Calculated properties

| Crystal | Symmetry | Theory | Remark | Result |
|---|---|---|---|---|
| Ag2HgGeSeS3 | #7 | r²SCAN | - | crystal density 5.76 g/cc; E_hull (compound itself excluded from the hull) 8 meV atom⁻¹; cohesive energy 2.95 eV atom⁻¹ |
| Pd12Cu6Ga (0001) surface | #148 | r²SCAN | on (0001), O next to Cu, H to Pd | activation barrier E_a for H2O(ads) dissociation calculated with the r2SCAN functional 0.96 eV; r²SCAN barrier height E_b for dissociative chemisorption of gaseous H2O 0.56 eV; TS energy for H2O bond scission calculated with the r2SCAN meta-GGA 0.56 eV |
| ordered Cu2Mg0.125Zn0.875GeS4 (101) surface | #111 | r²SCAN | - | surface energy 0.57 J/m^2 |
| K2Mg2O3 | #14 | HSE | - | calculated electronic band gap 4.63 eV |